First-principles data

Bi2GeO5 (space group Cmc21), +1.5% biaxial strain in the (100) plane, other dimensions held | PBEsol (remark: without LO-TO splitting) | highest phonon wavenumber at q = 0 (without LO–TO splitting): 800 cm⁻¹
YNiB2 (space group Amm2, #38), +2.25% [100] uniaxial strain | LDA (remark: without LO-TO splitting) | highest phonon wavenumber at q = 0 (without LO–TO splitting): 1034 cm⁻¹
NaAg3HfS4 (space group P-43m, #215) | MACE-MPA-0+D3(BJ) (machine-learned potential) (remark: without LO-TO splitting) | highest phonon wavenumber at q = 0 (without LO–TO splitting): 362 cm⁻¹
NaInSnF6 (space group P312), +1% biaxial strain in the (0001) plane | HSE06 (remark: without LO-TO splitting) | highest phonon wavenumber at q = 0 (without LO–TO splitting): 554 cm⁻¹
Cs2NaZnF6 (space group Fm-3m, #225) | SevenNet-0 (machine-learned potential) (remark: without LO-TO splitting) | highest phonon wavenumber at q = 0 (without LO–TO splitting): 349 cm⁻¹
Ga5AlAs6 (space group P3m1) | PBEsol (remark: without LO-TO splitting) | highest phonon wavenumber at q = 0 (without LO–TO splitting): 368 cm⁻¹
Ti2Ge5C7 (space group R3m, #160) | PET-OMat-S+D3(BJ) (machine-learned potential) (remark: without LO-TO splitting) | highest phonon wavenumber at q = 0 (without LO–TO splitting): 753 cm⁻¹
MoBiAs (space group C2/m, #12) | r2SCAN (remark: without LO-TO splitting) | highest phonon wavenumber at q = 0 (without LO–TO splitting): 272 cm⁻¹